Calculated properties

Calculations on F$_4$KMo (No. 63) with DFT (PBE) yield a mass density of 3.31 g/cm^3, an E$_{hull}$ (compound itself excluded from the hull) of 71 meV/atom and an atomization energy per atom of 4.44 eV per atom. With DFT (r2SCAN), we obtain for Mn$_2$NbO$_6$Ti (No. 146) a mean atomic volume of 11 Å³ per atom.